DFT results

| formula | space group | method | result |
|---|---|---|---|
| MgP2 | #96 | DFT (r2SCAN) | average QTAIM atomic volume of Mg 7.3 Å3; average QTAIM atomic volume of P 30.9 Å3 |
| VMoFe2 | P4/mmm | DFT (r2SCAN) | ε″ (interband, 0.5 eV) 52; ε″ (interband, 0.75 eV) 47; ε″ (interband, 1 eV) 42; ε″ (interband, 1.25 eV) 39; ε″ (interband, 1.5 eV) 38; ε″ (interband, 2 eV) 21 |
| Zr3CoAl3Si2 | #189 | DFT (r2SCAN) | G 83.7 GPa; Young's modulus 208 GPa; Poisson ratio 0.24; mass per unit volume 5.27 g/cm3; bulk modulus 136 GPa; Ranganathan–Ostoja-Starzewski anisotropy index 0.44 |
| Ca2VO4 | #55 | r2SCAN+U | avg. spin mag. moment per V (own + induced) 1 μB |
| YPtAuZn | R3m | DFT (r2SCAN) | absorption cross section per particle volume (C_abs/V) for a small sphere immersed in water, 400 to 700 nm 24 μm²/μm³; absorption cross section per particle volume (C_abs/V) for a small sphere immersed in water, 700 to 1350 nm 4.7 μm²/μm³ |
| Ti3SiN4 | #221 | hybrid DFT (HSE06) | highest Ti on-site moment magnitude within atom-centered spheres 0.27 μB |
| Mg8PdAu2 | #71 | DFT (r2SCAN) | Drude plasma frequency 5.96 eV; v_F,rms 8.75 ×10⁵ m/s; ρ_0λ product 12.8 ×10⁻¹⁶ Ω m²; ω_p,min 5.42 eV; highest plasma frequency ω_p in any direction 6.61 eV; best-axis ρλ 11.2 ×10⁻¹⁶ Ω m² |
| Sc6Pd5Ag | Immm | DFT (r2SCAN) | Sc-3d N(E_F) per eV per Sc atom 0.76; Pd-4d N(E_F) per eV per Pd atom 0.20; Ag-4d N(E_F) per eV per Ag atom 0.076 |
| HfZrCu2Ga2 | #187 | DFT (r2SCAN) | ΔH_f -0.49 eV atom⁻¹ |
| Na3P | #185 | DFT (r2SCAN) | basal-plane hole effective mass 1.6 m_0; hole effective mass along the c axis 5.8 m_0 |
| Sr2CuGa3Sn4 | #115 | DFT (r2SCAN) | absorption cross section per particle volume (C_abs/V) for a small sphere immersed in water, 400 to 700 nm 12 μm²/μm³; absorption cross section per particle volume (C_abs/V) for a small sphere immersed in water, 700 to 1350 nm 4.4 μm²/μm³ |
| Na2UPuBr8 | #10 | r2SCAN+U shifted to the HSE06 gap | refractive index n_b at 589 nm 1.72; refractive index at 589 nm in a direction 39° from the a axis 1.76; principal refractive index at 589 nm (axis inclined 42° to c) 1.84 |